surface-hydroxylated m-HfO2(-111) (2.3 OH_t and 2.3 OH_br per nm²), I atom (bonded to Si; one of 2 alike) of intact adsorbed SiI4, coverage 0.76 per nm² by r2SCAN ΔSCF on r2SCAN+rVV10 geometries (remark: not checked against measurements; partly dissociated, with a bond stretched by over 18%; at best metastable, as a reacted form is lower) → I 3d5/2 binding energy shift relative to I bonded to Si in gas-phase SiI4 -1.61 eV, ΔBE_initial(I 3d5/2) vs. I bonded to Si in SiI4(g) -0.56 eV, final-state contribution to the I 3d5/2 core-level shift relative to I bonded to Si in gas-phase SiI4 -1.05 eV
clean Cu(111) surface, I atom (bonded to C, and to 3 Cu of the surface) of intact adsorbed CF3I, coverage 1.14 per nm² by r2SCAN ΔSCF on r2SCAN+rVV10 geometries (remark: not checked against measurements) → I 3d5/2 BE shift (after adding the work function of the surface without adsorbates, reference: I attached to C in CF3I vapor) -2.59 eV, I 3d5/2 BE shift, initial-state part (adsorbate-free surface WF added, reference: I bonded to C in gas-phase CF3I) 1.12 eV, I 3d5/2 BE shift due to final-state effects, referenced to I bound to C in CF3I vapor (WF of the adsorbate-free surface added to the BE) -3.71 eV
bare GaAs(110), I atom (bonded to Ga of the surface) of reacted SiH2I2 (split into H2ISi (on As) and I (on Ga)), coverage 0.74 per nm² by HSE06 ΔSCF on r2SCAN+rVV10 geometries (remark: not checked against measurements; other products may be lower) → I 3d5/2 binding energy shift relative to I bonded to Si in gas-phase SiH2I2 -2.77 eV
amorphous SiO2 with a surface OH density of 4.1 nm⁻², I atom (in I2Ti; bonded to Ti; one of 2 alike) of the adsorbed product of the step O-H* + O-TiI3* → (O)2TiI2* + HI (earlier: TiI4 binds at O-H and loses I as HI), coverage 0.69 per nm² by HSE06 ΔSCF on r2SCAN+rVV10 geometries (remark: not checked against measurements; one small patch, and a learned potential made the glass; the surface is metastable, as it has a lower form; the product may have lower forms) → core-level I 3d5/2 binding-energy shift (relative to I bonded to Ti in gaseous titanium tetraiodide) -0.53 eV
gaseous hafnium tetraiodide (HfI4), I atom (bonded to Hf; one of 4 alike), isolated molecule by all-electron r2SCAN ΔSCF on r2SCAN+rVV10 geometries (remark: its lab check passed, but lacked some of these elements) → I 3d5/2 binding energy shift relative to I bonded to H in gas-phase HI -1.15 eV
hydroxylated m-ZrO2(-111) slab with 4.5 bridge-bonded OH per nm² of surface, I atom (bonded to Si) of intact adsorbed SiH2I2, coverage 0.75 per nm² by PBEsol ΔSCF on r2SCAN+rVV10 geometries (remark: not checked against measurements; at best metastable, as a reacted form is lower; a bond of the surface opens) → I 3d5/2 binding energy shift relative to I bonded to Si in gas-phase SiH2I2 -3.28 eV
a-Si2N2O carrying 1.7 NH2, 3.4 OH and 3.4 NH groups per square nanometre, I atom (bonded to Hf) of intact adsorbed HfI4, coverage 0.85 per nm² by HSE06 ΔSCF on r2SCAN+rVV10 geometries (remark: not checked against measurements; one small patch, and a learned potential made the glass; the surface is metastable, as it has a lower form; a bond of the surface opens) → I 3d5/2 binding energy shift relative to I bonded to Hf in gas-phase HfI4 -3.24 eV
pristine CoSi2(111) terminated by a complete Si–Co–Si triple layer, I atom (bonded to Ti, and to Co and Si of the surface; one of 2 alike) of intact adsorbed TiI4, coverage 0.91 per nm² by RPBE ΔSCF on r2SCAN+rVV10 geometries (remark: not checked against measurements; partly dissociated, with a bond stretched by over 18%; at best metastable, as a reacted form is lower) → core-level I 3d5/2 binding-energy shift (relative to I bonded to Ti in gaseous titanium tetraiodide, after adding the adsorbate-free surface's work function) -1.25 eV